Calculated properties

Task: estimate the r2SCAN ΔSCF result for an N atom (bonded to 6 Ti at 2.09 to 2.14 Å; 3.1 Å from the defect's centre; 4.3 Å into the electrode from the electrode's outer plane) at an N vacancy (4.3 Å into the electrode from the electrode's outer plane) in a stack of MIM structure with a monoclinic ZrO₂(010) dielectric, TiN(001) electrodes and 5.5 × 10¹⁴ cm⁻² of excess O (remark: atoms' shifts narrowly missed their lab check; one small model of the interface).
Answer: Fermi-level-referenced N 1s binding energy (calibrated with one measured line) 397.32 eV and N 1s CLS vs. the average BE in the defect-free electrode interior 0.15 eV

Task: estimate the HSE06 ΔSCF on r2SCAN+rVV10 geometries result for a surface N atom (bonded to 3 Ga, and to O of the adsorbate; 0.1 Å below the adsorbate-free surface's top heavy atom) beside reacted RuO4 (split into O3Ru (on Ga and N) and O (on Ga)) on bare GaN(10-10) (coverage 1.01 per nm²) (remark: its lab check passed, but had no case like this; other products may be lower; less sure, as electrons probably drifted into a level that the hole pulls down).
Answer: BE(N 1s) relative to E_vac of the surface prior to adsorption (single-line experimental calibration) 403.73 eV and N 1s chemical shift referenced to the substrate's own N 1s line 1.94 eV